Task: estimate the HSE result for GaGeAs (R-3m).
Answer: cell volume per atom 23.2 A^3/atom

Task: estimate the r²SCAN result for the scandium indium aluminum nitride Sc2InAlN4 (R-3m) (-1.5% biaxial strain in the (0001) plane).
Answer: cell volume per atom 10.7 A^3/atom

Task: estimate the HSE result for the strontium calcium magnesium sulfide SrCaMgS3 (C2/c).
Answer: calculated bandgap 3.58 eV

Q: What does GGA-PBEsol give for Li2PbGeS4 (I-42m)?
A: The lowest q = 0 optical phonon frequency ν_opt (minus sign if imaginary) is 40.77 cm^-1, the ε_∞ (isotropic average) is 7.888, the directionally averaged long-wavelength refractive index is 2.808 and the optical birefringence (extraordinary minus ordinary) is 0.040.

Task: estimate the optPBE-vdW result for PdCu2 (Fd-3m).
Answer: density of states within about 0.2 eV of the Fermi energy 0.338 states/eV per atom

Q: What does TASK give for Zn2Cd2STe3 (C2)?
A: The calculated smallest direct gap is 2.129 eV.

Q: What does r²SCAN give for the platinum germanide PtGe (P213) (remark: without LO-TO splitting)?
A: The highest-frequency Γ mode without LO–TO splitting is 184 cm^-1.

Q: What does MACE-MPA-0 (machine-learned potential) give for MgZn5S4Se2 (P3m1) (-2% biaxial strain in the (0001) plane)?
A: The cell volume per atom is 21.3 A^3/atom.

Task: estimate the GGA-PBEsol result for the Sr-Rh-Zn compound SrRhZn (Imma).
Answer: E_f -0.32 eV/atom

Task: estimate the GGA-PBEsol result for delafossite YCuO2 (R-3m).
Answer: lowest q = 0 optical phonon frequency ν_opt (minus sign if imaginary) 121.3 cm^-1, average lattice thermal conductivity at 300 K 17.89 W/(m·K), lattice thermal conductivity κ_⊥ (normal to c) at 300 K 15.97 W/(m·K), c-axis lattice thermal conductivity at 300 K 21.73 W/(m·K) and direction-averaged lattice contribution to the thermal conductivity at 300 K with every element isotopically pure 18.17 W/(m·K)

Task: estimate the PET-OMAD-S (machine-learned potential) result for the yttrium aluminum hafnium nitride Y3AlHf2N4 (Cm) (remark: doubtful: it includes the strain energy of another functional's geometry).
Answer: ΔH_mix relative to Al2HfN2 (R-3m) and Y2HfN2 (R-3m) 33.37 meV per atom

Task: estimate the GGA-PBEsol result for the potassium silver carbide KAgC2 (P4/mmm) (-2.25% biaxial strain in the (110) plane).
Answer: E_strained − E_unstrained 14.47 meV per atom and mean in-plane stress σ_∥ (positive = tensile) -4.671 GPa

Q: What does MS0 give for BeCdGeO4 (I-4)?
A: The cell volume per atom is 12.1 A^3/atom.

Q: What does DFT-LDA give for MgZn5S6 (P3m1)?
A: The E_f is -1.07 eV/atom.

Q: What does HSE give for the Ir-Au-Zn compound Ir2AuZn3 (P4/mmm)?
A: The E_f is -0.27 eV/atom.

Task: estimate the r²SCAN result for the beryllium cadmium selenide BeCdSe2 (C2).
Answer: cell volume per atom 22.5 A^3/atom